{"formula": "TiZnBi", "sg": "I4/mmm", "xc": "PET-OMat-S (machine-learned potential)", "remark": "without LO-TO splitting", "highest-frequency Γ mode without LO–TO splitting [cm^-1]": 234}
{"formula": "Pd6SnTe2", "sg": "Cm", "case": "Ga_Sn center, substitution level 1/4", "xc": "PBEsol", "ΔE_sub [eV]": 0.1}
{"formula": "TaNbB2", "sg": "P4/mmm", "xc": "LAK", "near-Fermi-level density of states (DOS, window half-width ≈ 0.4 eV) [states/eV per atom]": 0.184}
{"formula": "Mn2AuC (11-20) surface", "sg": "R-3m", "case": "5.8 Å thin film", "xc": "PBEsol+DMFT", "maximum PM-phase persistent d-shell moment [μB]": 3.160, "maximum short-time (τ = 0) d-shell moment [μB]": 3.401}
{"formula": "D024 TiPt3", "sg": "P63/mmc", "case": "Hf_Ti center (site 2 of 2), substitution level 1/8", "xc": "SevenNet-0 (machine-learned potential)", "ΔE_sub [eV]": -0.8}
{"formula": "GaMoO4F (0 0 1) surface", "sg": "P4/nmm", "case": "8.0 Å thin film", "xc": "LDA", "E_vac − E_VBM [eV]": 8.2}
{"formula": "Ga2BN2P (1 0 0) surface", "sg": "Imm2", "case": "6.4 Å thin film", "xc": "HISS", "calculated band gap [eV]": 3.2}
{"formula": "Bi2Sb2Ga2Te9", "sg": "C2/m", "case": "2D form, 1L nanosheet", "xc": "SG4", "electron affinity χ [eV]": 4.4}